{"compound": "Mg8Sn4Bi", "space_group": "Pm-3m", "method": "r2SCAN meta-GGA", "optical absorption per unit volume of a small spherical particle in water between 400 and 700 nm [μm²/μm³]": 8.4, "optical absorption per unit volume of a small spherical particle in water between 700 and 1350 nm [μm²/μm³]": 8.3}
{"compound": "tetragonal LaUZn2Sb2O2", "space_group": "P4mm", "method": "r2SCAN meta-GGA", "magnetic moment per atom [μB per atom]": 0.0}